First-principles data

r²SCAN+D3(BJ) predicts that ordered Si0.5Ge0.5C [P-4m2] has an excess enthalpy over a mechanical mixture of F-43m SiC and F-43m GeC of 6.585 meV atom⁻¹.